monoclinic (P21/c) Hf0.5Zr0.5O2 with Ta on 12.5% of cation sites and N on 6.25% of anion sites, relaxed lattice parameters and positions (zero stress), one Hf14Zr14Ta4O60N4 SQS, no configurational averaging; HSE06 on r2SCAN+rVV10 geometries (remark: not checked against measurements); highest occupied electronic level measured from that of the polar Pca2_1 structure, with energies lined up at the anions: -0.14 eV; conduction-band offset relative to the polar Pca21 phase (anion-aligned): -0.04 eV
tetragonal (P42/nmc) ZrO2 with Se on 3.12% of the anion sites, stress-free, Zr32O62Se2 cell; HSE06 on r2SCAN+rVV10 geometries (remark: not checked against measurements; the tetragonal cell is distorted, and is tetragonal only on average); highest occupied electronic level measured from that of the polar Pca2_1 structure, with energies lined up at the anions: -0.18 eV; conduction-band offset relative to the polar Pca21 phase (anion-aligned): 0.10 eV
monoclinic (P21/c) ZrO2 with La on 6.25% of cation sites and H on 3.12% of anion sites, relaxed lattice parameters and positions (zero stress), one Zr30La2O62H2 SQS, no configurational averaging; HSE06 on r2SCAN+rVV10 geometries (remark: not checked against measurements); highest occupied electronic level measured from that of the polar Pca2_1 structure, with energies lined up at the anions: -0.04 eV; conduction-band offset relative to the polar Pca21 phase (anion-aligned): -0.11 eV
monoclinic ZrO2, space group P21/c, with Mg on 6.25% and W on 6.25% of cation sites, relaxed lattice parameters and positions (zero stress), one Zr28Mg2W2O64 SQS, no configurational averaging; HSE06 on r2SCAN+rVV10 geometries (remark: not checked against measurements); highest occupied electronic level measured from that of the polar Pca2_1 structure, with energies lined up at the anions: -0.01 eV; conduction-band offset relative to the polar Pca21 phase (anion-aligned): -0.10 eV